At the r²SCAN+rVV10 level, non-crystalline Ta$_{0.51}$Al$_{0.31}$Zr$_{0.18}$O$_{2.1}$ (remark: a learned potential made the glass; this method failed its lab check; its conductivities tend to be low) shows a diffuson thermal conductivity (Allen-Feldman) at room temperature of 0.757 W m-1 K-1 and a coefficient of thermal diffusivity at room temperature of 0.329 mm²/s.

According to r²SCAN+rVV10, non-crystalline zinc indium gallium oxide (In/(Zn+In+Ga) = 0.24, Ga/(Zn+In+Ga) = 0.21) (remark: a learned potential made the glass; this method failed its lab check; its conductivities tend to be low) has a diffuson thermal conductivity (Allen-Feldman) at room temperature of 0.746 W m-1 K-1 and a coefficient of thermal diffusivity at room temperature of 0.288 mm²/s.

According to r²SCAN+rVV10, non-crystalline Ti$_{0.65}$Al$_{0.29}$Si$_{0.06}$O$_{1.86}$ (remark: a learned potential made the glass) has a density of 3.650 g/cc, a Young modulus of 126.711 GPa, an average coordination number of the cations of 5.246, an avg. bond length of 1.893 angstrom and a formation energy of -3.240 eV/atom.

At the r²SCAN+rVV10 level, non-crystalline In$_{0.49}$Ga$_{0.19}$Sn$_{0.18}$Zn$_{0.14}$O$_{1.52}$ (remark: a learned potential made the glass; this method failed its lab check; its conductivities tend to be low) shows a k$_{AF}$ (T = 100 K) of 0.454 W m-1 K-1, a k$_{AF}$ (T = 150 K) of 0.596 W m-1 K-1, a k$_{AF}$ (T = 200 K) of 0.693 W m-1 K-1, a k$_{AF}$ (T = 250 K) of 0.760 W m-1 K-1, a k$_{AF}$ (T = 400 K) of 0.862 W m-1 K-1 and a k$_{AF}$ (T = 500 K) of 0.892 W m-1 K-1.